Computed values

| formula | symmetry | system | method | remark | result |
|---|---|---|---|---|---|
| monoclinic hafnium oxide | P21/c, #14 | Sr-on-Hf substitution (Sr_Hf) | HSE06 | - | distance from the Sr atom to its nearest neighbour, O (charge 0) 2.26 Å; displacement of the Sr atom from the lattice site (charge 0) 0.18 Å; distance from the Sr atom to its nearest neighbour, O (charge -2) 2.26 Å; displacement of the Sr atom from the lattice site (charge -2) 0.09 Å |
| rutile tin dioxide | - | Sr-on-Sn substitution (Sr_Sn) | DD-RSH-CAM | this charge state isn't settled | distance from the Sr atom to its nearest neighbour, O (charge +4) 2.23 Å; displacement of the Sr atom from the lattice site (charge +4) 0.96 Å |
| tetragonal BaTiO3 | P4mm | Sr on Ba's site | HSE06 | the perfect host is probably unstable at 0 K; this charge state isn't settled | distance from the Sr atom to its nearest neighbour, O (charge +2) 2.50 Å; displacement of the Sr atom from the lattice site (charge +2) 0.18 Å |
| ferroelectric LiTaO3 | R3c | Sr on Ta's site | r2SCAN | this charge state isn't settled | distance from the Sr atom to its nearest neighbour, O (charge -3) 2.27 Å; displacement of the Sr atom from the lattice site (charge -3) 0.16 Å |